First-principles data

Q: What does r2SCAN give for C on a Si site at the Si-terminated CoSi2(111)/N-terminated wurtzite AlN(000-1) coincidence interface (areal solute density 1/1.10 nm⁻², commensurate 9:13 surface cells, θ = 13.9°, ε(AlN) = 0.7%, 0.7%) (remark: this method missed its lab check; an idealized interface, with no sites tried inside the AlN; may depend strongly on the coverage; the conductor would break within itself first)?
A: The solute-induced change in the work of separation per solute atom in the Rice-Wang model, solute on the CoSi2 side after fracture (negative = embrittling) is -0.04 eV and the solute effect on work of separation, ΔW_sep per unit area, solute on the CoSi2 cleavage surface is -0.01 J m-2.

Task: estimate the r2SCAN result for F at the coincidence interface of Cu(111) with Ti-terminated TiN(111) (one solute atom per 0.66 nm², matched at 4:3 surface cells, rotated by 30°, TiN strained by -2.4% and -2.4%) (remark: this method missed its lab check; an idealized interface, with no sites tried inside the TiN; the conductor would break within itself first).
Answer: solute-induced change in the work of separation per solute atom in the Rice-Wang model, solute on the TiN side after fracture (negative = embrittling) -3.11 eV and solute effect on work of separation, ΔW_sep per unit area, solute on the TiN cleavage surface -0.75 J m-2

Task: estimate the r2SCAN result for Ag at the Σ7 (321)[-111] symmetric tilt grain boundary in fcc Rh (one solute atom per 0.81 nm²) (remark: only its sign was checked against measurements; the host has moments that may be an artifact).
Answer: change in Griffith work of interfacial separation per solute atom (Rice-Wang, negative if embrittling), solute at the energetically preferred site on either fracture surface -1.35 eV and solute-induced change in work of separation, with the solute at its most stable site on either fracture surface -0.27 J m-2

Task: estimate the r2SCAN result for Rh segregant at the Σ3 (111)[1-10] STGB in bcc Mo (one solute per 0.69 nm² of boundary area) (remark: only its sign was checked against measurements).
Answer: change in Griffith work of interfacial separation per solute atom (Rice-Wang, negative if embrittling), solute at the energetically preferred site on either fracture surface 0.14 eV and solute-induced change in work of separation, with the solute at its most stable site on either fracture surface 0.03 J m-2

Task: estimate the RPBE result for Ge impurity at the Σ5 (310)[001] symmetric tilt grain boundary in face-centered cubic Ir (one solute per 0.94 nm² of boundary area) (remark: only its sign in r2SCAN was checked against measurements).
Answer: ΔW_sep per solute atom (Rice-Wang), as-cleaved solute site, negative for embrittlement -0.55 eV

Q: What does RPBE give for O substituting for N at the Σ5 (310)[001] symmetric tilt grain boundary in rock-salt TiN (one solute per 0.57 nm² of boundary area) (remark: not checked against measurements)?
A: The ΔW_sep per solute atom (Rice-Wang), as-cleaved solute site, negative for embrittlement is 0.36 eV.

Task: estimate the r2SCAN result for Co_Ni at the (101) twin boundary of MnP-type NiSi (one solute per 1.01 nm² of boundary area) (remark: not checked against measurements; the fracture surfaces are metastable).
Answer: change in Griffith work of interfacial separation per solute atom (Rice-Wang, negative if embrittling), solute at the energetically preferred site on either fracture surface -0.05 eV, solute-induced change in work of separation, with the solute at its most stable site on either fracture surface -0.01 J m-2 and surface binding energy of the solute with respect to a substitutional site in bulk NiSi, most stable site on either fracture surface, negative for binding 0.03 eV

Q: What does PBEsol give for S on the Ni site at the CSL interface between Si-terminated NiSi2(111) and Si-terminated 3C-SiC(111) (areal solute density 1/1.13 nm⁻², commensurate 9:13 surface cells, θ = 13.9°, ε(SiC) = 2.9%, 2.9%) (remark: the same calculation in r2SCAN missed its lab check; an idealized interface, with no sites tried inside the SiC; the conductor would break within itself first)?
A: The solute-induced change in the work of separation per solute atom in the Rice-Wang model, solute on the NiSi2 side after fracture (negative = embrittling) is -1.55 eV.

Task: estimate the RPBE result for Cl replacing Al at the θ-CuAl2(001)/WC-type TaN(0001) coincidence interface (Al-terminated CuAl2, Ta-terminated TaN) (areal solute density 1/1.08 nm⁻², commensurate 3:15 surface cells, θ = 15°, ε(TaN) = 0.1%, -3.7%) (remark: the same calculation in r2SCAN missed its lab check; an idealized interface, with no sites tried inside the TaN; the fracture surfaces are metastable; the conductor would break within itself first).
Answer: solute-induced change in the work of separation per solute atom in the Rice-Wang model, solute on the CuAl2 side after fracture (negative = embrittling) -2.55 eV

Task: estimate the PBEsol result for Ge substituting for Al at the Σ3 (111)[1-10] symmetric tilt grain boundary in CsCl-type NiAl (one solute atom per 0.57 nm²) (remark: not checked against measurements; the fracture surfaces are metastable).
Answer: ΔW_sep per solute atom (Rice-Wang), as-cleaved solute site, negative for embrittlement -0.75 eV

Task: estimate the RPBE result for germanium at the Σ5 (001) twist grain boundary in face-centered cubic copper (one solute per 0.64 nm² of boundary area) (remark: only its sign in r2SCAN was checked against measurements).
Answer: change in Griffith work of interfacial separation per solute atom (Rice-Wang, negative if embrittling), solute at the energetically preferred site on either fracture surface -0.33 eV

Task: estimate the r2SCAN result for Sn at the Rh(111)/TiN(111) coincidence interface with N-terminated TiN (areal solute density 1/1.00 nm⁻², commensurate 16:13 surface cells, θ = 13.9°, ε(TiN) = -0.4%, -0.4%) (remark: this method missed its lab check; an idealized interface, with no sites tried inside the TiN; the host has moments that may be an artifact).
Answer: free-surface minus interface segregation energy per solute atom (Rice-Wang, negative = embrittling), with the solute on the Rh fracture surface -1.25 eV and change in work of separation per unit area (solute on the Rh fracture surface) -0.20 J m-2

Q: What does PBEsol give for Na segregant at the coincidence interface between Cu(111) and β-Si3N4(0001) (areal solute density 1/0.50 nm⁻², commensurate 9:1 surface cells, θ = 0°, ε(Si3N4) = -0.3%, -0.3%) (remark: the same calculation in r2SCAN missed its lab check; an idealized interface, with no sites tried inside the Si3N4; the conductor would break within itself first; the fracture surfaces are metastable)?
A: The free-surface minus interface segregation energy per solute atom (Rice-Wang, negative = embrittling), with the solute on the Cu fracture surface is -1.83 eV.

Q: What does r2SCAN give for interfacial Al at coincident Ir(111)/Ti(0001) (one impurity atom per 1.02 nm², near-coincidence match of 16:13 surface cells, in-plane rotation 13.9°, misfit accommodated by straining the titanium 2.7% and 2.7%) (remark: this method missed its lab check; an idealized interface, with no sites tried inside the Ti; the interface's composition is only metastable; a lower structure may exist; the conductor would break within itself first)?
A: The free-surface minus interface segregation energy per solute atom (Rice-Wang, negative = embrittling), with the solute on the Ir fracture surface is -0.49 eV and the change in work of separation per unit area (solute on the Ir fracture surface) is -0.08 J m-2.

Q: What does PBEsol give for Zr at the coincidence interface of Ir(111) with Ti-terminated TiN(111) (one solute atom per 1.02 nm², matched at 16:13 surface cells, rotated by 13.9°, TiN strained by 0.8% and 0.8%) (remark: the same calculation in r2SCAN missed its lab check; an idealized interface, with no sites tried inside the TiN; the conductor would break within itself first)?
A: The solute-induced change in the work of separation per solute atom in the Rice-Wang model, solute on the TiN side after fracture (negative = embrittling) is 3.12 eV.

Q: What does r2SCAN give for RhAl (CsCl prototype), Σ3 (112)[1-10] symmetric tilt grain boundary, Co on Rh site (one solute per 0.87 nm² of boundary area) (remark: not checked against measurements)?
A: The ΔW_sep per solute atom (Rice-Wang), as-cleaved solute site, negative for embrittlement is 0.27 eV, the Δ(2γ_int), solute left at its as-cleaved site is 0.05 J m-2 and the FS segregation energy of the solute from a substitutional site in bulk RhAl, solute remaining at the site exposed by cleavage (negative = bound) is 0.10 eV.

Task: estimate the PBEsol result for Ru segregant at the Ta-terminated Rh(111)/WC-type TaN(0001) coincidence interface (areal solute density 1/1.00 nm⁻², commensurate 16:13 surface cells, θ = 13.9°, ε(TaN) = 1.5%, 1.5%) (remark: the same calculation in r2SCAN missed its lab check; an idealized interface, with no sites tried inside the TaN; the conductor would break within itself first).
Answer: free-surface minus interface segregation energy per solute atom (Rice-Wang, negative = embrittling), with the solute on the Rh fracture surface -0.16 eV

Q: What does RPBE give for cobalt substituted for rhodium at the coincidence interface of RhAl(110) and oxygen-terminated alpha-quartz SiO2(0001) (areal solute density 1/1.25 nm⁻², commensurate 10:6 surface cells, θ = 0°, ε(SiO2) = 0.9%, -1.1%) (remark: the same calculation in r2SCAN missed its lab check; an idealized interface, with no sites tried inside the SiO2; the partner has distorted; the conductor would break within itself first; the fracture surfaces are metastable; the bare oxygen-rich face may have a lower form)?
A: The solute-induced change in the work of separation per solute atom in the Rice-Wang model, solute on the RhAl side after fracture (negative = embrittling) is 0.50 eV.

Task: estimate the r2SCAN result for Ru substituting for Al at the coincidence interface of NiAl(110) with bcc Ta(110) (one solute atom per 0.70 nm², matched at 2:3 surface cells, rotated by 0°, Ta strained by 0.1% and 0.1%) (remark: this method missed its lab check; an idealized interface, with no sites tried inside the Ta; the conductor would break within itself first).
Answer: free-surface minus interface segregation energy per solute atom (Rice-Wang, negative = embrittling), with the solute on the Ta fracture surface 1.35 eV and change in work of separation per unit area (solute on the Ta fracture surface) 0.31 J m-2

Task: estimate the r2SCAN result for Mg impurity at the Σ5 (210)[001] symmetric tilt grain boundary in face-centered cubic Al (one solute per 0.89 nm² of boundary area) (remark: only its sign was checked against measurements).
Answer: ΔW_sep per solute atom (Rice-Wang), as-cleaved solute site, negative for embrittlement 0.01 eV and Δ(2γ_int), solute left at its as-cleaved site 0.00 J m-2

Q: What does PBEsol give for substitutional Ti (for Al) at the Al3Sc/wurtzite-AlN (111)/(000-1) coincidence interface, AlN N-terminated (areal solute density 1/1.16 nm⁻², commensurate 4:13 surface cells, θ = 13.9°, ε(AlN) = 3.2%, 3.2%) (remark: the same calculation in r2SCAN missed its lab check; an idealized interface, with no sites tried inside the AlN; the conductor would break within itself first; the fracture surfaces are metastable)?
A: The solute-induced change in the work of separation per solute atom in the Rice-Wang model, solute on the Al3Sc side after fracture (negative = embrittling) is 0.59 eV.

Q: What does PBEsol give for interstitial boron at the coincidence boundary between IrAl(110) and the O-terminated (0001) surface of α-quartz SiO2 (areal solute density 1/1.27 nm⁻², commensurate 10:6 surface cells, θ = 0°, ε(SiO2) = 1.4%, -0.6%) (remark: the same calculation in r2SCAN missed its lab check; an idealized interface, with no sites tried inside the SiO2; the partner has distorted; the conductor would break within itself first; the fracture surfaces are metastable; the bare oxygen-rich face may have a lower form)?
A: The solute-induced change in the work of separation per solute atom in the Rice-Wang model, solute on the IrAl side after fracture (negative = embrittling) is 0.85 eV.

Task: estimate the r2SCAN result for H at the coincidence interface of W(001) with TiN(001) (one solute atom per 0.80 nm², matched at 8:9 surface cells, rotated by 45°, TiN strained by -0.2% and -0.2%) (remark: this method missed its lab check; an idealized interface, with no sites tried inside the TiN).
Answer: solute-induced change in the work of separation per solute atom in the Rice-Wang model, solute on the TiN side after fracture (negative = embrittling) 0.49 eV and solute effect on work of separation, ΔW_sep per unit area, solute on the TiN cleavage surface 0.10 J m-2

Task: estimate the r2SCAN result for substitutional Mn on the Si site at the Si-terminated CoSi2(111)/N-terminated WC-type TaN(0001) coincidence interface (areal solute density 1/0.86 nm⁻², commensurate 7:12 surface cells, θ = 10.9°, ε(TaN) = -2.2%, -2.2%) (remark: this method missed its lab check; an idealized interface, with no sites tried inside the TaN; a lower structure may exist; the clean interface may be only metastable; the conductor would break within itself first; the fracture surfaces are metastable).
Answer: solute-induced change in the work of separation per solute atom in the Rice-Wang model, solute on the TaN side after fracture (negative = embrittling) -0.21 eV and solute effect on work of separation, ΔW_sep per unit area, solute on the TaN cleavage surface -0.04 J m-2